Computed values

compound & space group & case & functional & remark & result \\
\hline
monoclinic Fe$_{2}$GeSi & #4 & - & DFT (LDA) & - & density of states within about 0.2 eV of the Fermi energy 0.799 states/eV per atom; spin polarization ratio near the Fermi energy -68.09 %; highest spin magnetic moment among all atomic sites 1.122 μ_B \\
cubic LaB$_{6}$ & #221 & - & PBE+D3 & - & density of states within about 0.2 eV of the Fermi energy 0.121 states/eV per atom \\
HfZrNbN3 & P3m1 & (11-20) surface, 9.5 Å film & DFT (PBEsol) & - & density of states within about 0.2 eV of the Fermi energy 0.430 states/eV per atom \\
(001)-oriented Pt2Mo-type MoNi$_{2}$ surface & #71 & 7.6-Å-thick slab & DFT (PBEsol) & - & density of states within about 0.2 eV of the Fermi energy 1.194 states/eV per atom \\
(10-11)-oriented 1T-NiTe$_{2}$ surface & - & 11.1-Å-thick slab & DFT (LDA) & - & density of states within about 0.2 eV of the Fermi energy 0.519 states/eV per atom \\
(11-20)-oriented rhombohedral InGaNSb surface & #160 & 9.7-Å-thick slab & DFT (PBEsol) & - & density of states within about 0.2 eV of the Fermi energy 0.124 states/eV per atom \\
(110)-oriented orthorhombic Cu$_{3}$Zn surface & #47 & 6.3-Å-thick slab & DFT (PBE) & doubtful & density of states within about 0.2 eV of the Fermi energy 0.311 states/eV per atom \\
tetragonal ScHf$_{4}$N$_{5}$ & #87 & - & WC & - & density of states within about 0.2 eV of the Fermi energy 0.262 states/eV per atom \\
(110)-oriented cubic HfCoSi surface & #216 & 6.1-Å-thick slab & DFT (PBE) & - & density of states within about 0.2 eV of the Fermi energy 0.927 states/eV per atom; highest spin magnetic moment among all atomic sites 0.001 μ_B \\
(100)-oriented orthorhombic TiMo surface & #65 & 7.9-Å-thick slab & DFT (LDA) & - & density of states within about 0.2 eV of the Fermi energy 1.163 states/eV per atom \\
HfZrC2 & P-6m2 & - & DFT (LDA) & - & density of states within about 0.2 eV of the Fermi energy 0.139 states/eV per atom \\
(001)-oriented cubic MoAl$_{12}$ surface & #204 & 3.8-Å-thick slab & DFT (PBE) & - & density of states within about 0.2 eV of the Fermi energy 0.714 states/eV per atom \\
Li2AuGa & F-43m & (110) surface, 8.7 Å film & DFT (r2SCAN) & - & density of states within about 0.2 eV of the Fermi energy 0.267 states/eV per atom \\
ZrSi2 & Cmcm & (001) surface, 11.0 Å film & DFT (r2SCAN) & - & density of states within about 0.2 eV of the Fermi energy 0.260 states/eV per atom \\
PtNiSi2 & Pmc21 & - & DFT (LDA) & - & density of states within about 0.2 eV of the Fermi energy 0.237 states/eV per atom \\
(010)-oriented orthorhombic CoNiB$_{2}$ surface & #38 & 5.8-Å-thick slab & DFT (PBE) & - & density of states within about 0.2 eV of the Fermi energy 0.688 states/eV per atom \\